VCrGe2O8 (Imm2)
functional: DFT-PBEsol
ΔE_f: -1.95 eV atom⁻¹

Al4InRh5 (P4/mmm), Tl at the Al position (Tl_Al) (site 1 of 2), on 1 of 16 sublattice sites
functional: DFT-PBEsol
substitution energy: 3.36 eV

VTi2Si3 (Amm2), (0 1 0) face, 7.5 Å thick
functional: DFT-PBEsol
electron work function: 4.48 eV

A-type gadolinium oxide, F at the O position (F_O) (6-fold site), on 1 of 18 sublattice sites
functional: DFT-HSE06
theoretical largest gap near E_F: 4.932 eV
theoretical HOMO-LUMO gap: 0.000 eV
experiment: undoped Gd2O3 (bixbyite, Ia-3): band gap 5.3 eV

Al2CuPtTi2 (P-6m2), (11-20) face, 6.5 Å thick
functional: DFT-HSE06
remark: doubtful: it includes the strain energy of another functional's geometry
γ_surf: 1.97 J/m2

FeMn2B2 (P4/mbm), neutral B monovacancy (V_B), 40 atoms per supercell
functional: DFT-PBEsol
D(E) averaged from about 0.4 eV below to about 0.4 eV above E_F: 0.856 states/eV per atom
electron spin polarization in an energy window around E_F: 16.50 %
cell spin magnetic moment: 34.78 μ_B
largest atomic spin magnetic moment: 1.663 μ_B

SnW2NbS8 (P3m1)
functional: r2SCAN+rVV10
lattice constant a: 3.311 angstrom
unit-cell edge length c: 24.64 angstrom

GaAu2Sb (I-42d), (1 1 0) face, 6.4 Å thick
functional: HISS
remark: doubtful: the cell's symmetry or starting geometry may have kept it from a lower structure
electron work function: 4.81 eV